{"compound": "NH3 on α-cristobalite SiO2(101) with 4.9 single silanols per nm²", "system": "0.61 intact molecules per nm²", "method": "ωB97M-V//r2SCAN+rVV10", "remark": "the same calculation in r2SCAN+rVV10 missed its lab check", "adsorption energy E_ads (negative = exothermic) [eV]": -0.63}